Calculations on atomic O adsorbed on Mo(110) precovered with 1.8 CH2CHCH2 per nm² (1.12 nm² cell) with rev-vdW-DF2 yield a net Bader charge of the adsorbate of -1.10 e, a ΔΦ_ads of 0.01 eV and a highest harmonic wavenumber of the adsorbate of 480 cm-1.

With r2SCAN+rVV10, we obtain for HNMe2 adsorbed on bare Ge(100), with buckled dimers (p(2×2)) (molecular adsorption, coverage 0.78 nm⁻²) a net Bader charge of the adsorbate of 0.13 e and an E_vac(after adsorption) − E_vac(before adsorption) of -0.85 eV.

With rev-vdW-DF2, we obtain for BO on the γ-TiAl(110) surface terminated by Al a net Bader charge of the adsorbate of -1.74 e, a work function shift on adsorption at 1 adsorbate per 1.37 nm² of 0.16 eV and a highest harmonic wavenumber of the adsorbate of 1299 cm-1.

Calculations on the SiHCl2 adsorbate on the Ni/Si-terminated NiSi(111) slab with a pre-existing Si adlayer of 2.6 atoms nm⁻² (cell cross-section 1.16 nm^2) with rev-vdW-DF2 yield a net Bader charge of the adsorbate of -0.08 e, a ΔΦ_ads of 0.23 eV and a highest harmonic wavenumber of the adsorbate of 2149 cm-1.

Calculations on EtSH adsorbed on fluorinated rutile TiO2(110), with 5.2 terminal F and 5.2 bridging F per nm² (coverage 0.87 per nm², intact) with r2SCAN+rVV10 (remark: the surface is metastable, as it has a lower form) yield a net Bader charge of the adsorbate of 0.29 e and an E_vac(after adsorption) − E_vac(before adsorption) of -1.01 eV.

With rev-vdW-DF2, we obtain for NBN adsorbed on the Rh(111) surface a net Bader charge of the adsorbate of -0.94 e, a work function shift on adsorption at 1 adsorbate per 1.01 nm² of 0.00 eV and a highest harmonic wavenumber of the adsorbate of 1355 cm-1.

With rev-vdW-DF2, we obtain for Ir(CH3C(O)CC(CH3)O)(acac)2 adsorbed on Ir(111) (acac: acetylacetonate) a net Bader charge of the adsorbate of -0.84 e, a work function shift on adsorption at 1 adsorbate per 1.61 nm² of -2.02 eV and a highest harmonic wavenumber of the adsorbate of 3094 cm-1.

Calculations on O3 adsorbed on amorphous Si3N4 with 4.3 NH2 and 4.3 NH per nm² (molecular adsorption, coverage 0.86 nm⁻²) with r2SCAN+rVV10 (remark: one small patch, and a learned potential made the glass; the surface is metastable, as it has a lower form; at best metastable, as a reacted form is lower in r2SCAN+rVV10) yield a net Bader charge of the adsorbate of -1.09 e and an E_vac(after adsorption) − E_vac(before adsorption) of 0.47 eV.

Calculations on Si2Cl6 on (2×1) Si0.5Ge0.5(100) with the dimer dangling bonds saturated by chlorine, one Cl per dimer atom (molecular adsorption, coverage 0.82 nm⁻²) with r2SCAN+rVV10 (remark: one random arrangement of the alloy) yield a net Bader charge of the adsorbate of 0.00 e and an E_vac(after adsorption) − E_vac(before adsorption) of 0.06 eV.

With r2SCAN+rVV10, we obtain for SiMe3Cl adsorbed on α-quartz SiO2(0001) with 9.7 geminal silanols per nm² (molecular adsorption, coverage 0.70 nm⁻²) a net Bader charge of the adsorbate of 0.02 e and an E_vac(after adsorption) − E_vac(before adsorption) of -0.42 eV.

With r2SCAN+rVV10, we obtain for atomic chlorine on clean a-HfO2 (coverage of 0.84 × 10¹⁴ cm⁻²) (remark: one small patch, and a learned potential made the glass) a net Bader charge of the adsorbate of -0.46 e, an E_vac(after adsorption) − E_vac(before adsorption) of 0.13 eV and an unsigned net spin moment of the adsorbate by Hirshfeld population analysis of 0.33 μB.

With rev-vdW-DF2, we obtain for CH3NC(CH2)NCH3 adsorbed on Ru(10-11) a net Bader charge of the adsorbate of -0.81 e, a work function shift on adsorption at 1 adsorbate per 0.93 nm² of -1.11 eV and a highest harmonic wavenumber of the adsorbate of 3089 cm-1.

With r2SCAN+rVV10, we obtain for RuCp2 adsorbed on hydroxylated α-Al2O3(0001), with 15.3 bridging OH per nm² (coverage 0.73 per nm², intact) a net Bader charge of the adsorbate of 0.00 e and an E_vac(after adsorption) − E_vac(before adsorption) of 0.05 eV.

Calculations on TaF2 adsorbed on Al-terminated Al3Ta(110) with rev-vdW-DF2 yield a net Bader charge of the adsorbate of -0.57 e, a work function shift on adsorption at 1 adsorbate per 1.4 nm² of 0.37 eV and a highest harmonic wavenumber of the adsorbate of 611 cm-1.

With r2SCAN+rVV10, we obtain for Si(100)-(2×1) with one Cl on each dimer atom and adsorbed C2H6 (molecular adsorption, coverage 0.85 nm⁻²) a net Bader charge of the adsorbate of 0.00 e and an E_vac(after adsorption) − E_vac(before adsorption) of -0.02 eV.

Calculations on HCOOH adsorbed on bare NiAl(110) (coverage 1.08 per nm², intact) with r2SCAN+rVV10 yield a net Bader charge of the adsorbate of -1.21 e and a change in work function on adsorption (ΔΦ) of -0.37 eV.

Calculations on CHF3 adsorbed on hydroxylated hexagonal La2O3(0001) with 10.0 OH per nm² (molecular adsorption, coverage 0.83 nm⁻²) with r2SCAN+rVV10 (remark: one of several forms of this termination; the surface is metastable, as it has a lower form) yield a net Bader charge of the adsorbate of -0.05 e and an E_vac(after adsorption) − E_vac(before adsorption) of 0.32 eV.

With r2SCAN+rVV10, we obtain for the SiCl4/monoclinic WO3(001) adsorption system, bare surface (molecular adsorption, coverage 0.92 nm⁻²) a net Bader charge of the adsorbate of 0.05 e and an E_vac(after adsorption) − E_vac(before adsorption) of -0.37 eV.

Calculations on SiH2N(CH3)2 adsorbed on the Si-terminated CoSi2(111) surface with rev-vdW-DF2 yield a net Bader charge of the adsorbate of -0.13 e, a work function shift on adsorption at 1 adsorbate per 1.12 nm² of -0.88 eV and a highest harmonic wavenumber of the adsorbate of 3045 cm-1.

Calculations on SO2 on freestanding 1L-MoS2 (molecular adsorption, coverage 0.72 nm⁻²) with r2SCAN+rVV10 yield a net Bader charge of the adsorbate of -0.04 e and an E_vac(after adsorption) − E_vac(before adsorption) of 0.00 eV.

With r2SCAN+rVV10, we obtain for HfCp(NMe2)3 adsorbed on TiN(111), with a full layer of O in the places of the next N, and H on one O in three (coverage 0.62 per nm², intact) (remark: an idealized termination; at best metastable, as a reacted form is lower in r2SCAN+rVV10) a net Bader charge of the adsorbate of 0.03 e and a change in work function on adsorption (ΔΦ) of -0.01 eV.

Calculations on CuCl adsorbed on Al-terminated θ-CuAl2(001) precovered with 15.7 Al per nm² (cell cross-section 1.46 nm^2) with rev-vdW-DF2 (remark: the surface itself rearranges; an adsorbed state may be short-lived; it may split as it lands) yield a net Bader charge of the adsorbate of -1.93 e, a ΔΦ_ads of 0.09 eV and a highest harmonic wavenumber of the adsorbate of 245 cm-1.

With rev-vdW-DF2, we obtain for surface-bound Mo(HF)(NH) on (001)-oriented, Mo/N-terminated beta-phase Mo2N (remark: some starts fell apart, so it may be short-lived) a net Bader charge of the adsorbate of -0.35 e, a work function shift on adsorption at 1 adsorbate per 1.08 nm² of -0.14 eV and a highest harmonic wavenumber of the adsorbate of 3379 cm-1.

With r2SCAN+rVV10, we obtain for Bi(OtBu)3 adsorbed on bare Cu(111) (molecular adsorption, coverage 0.67 nm⁻²) a net Bader charge of the adsorbate of -0.62 e and a change in work function on adsorption (ΔΦ) of -1.29 eV.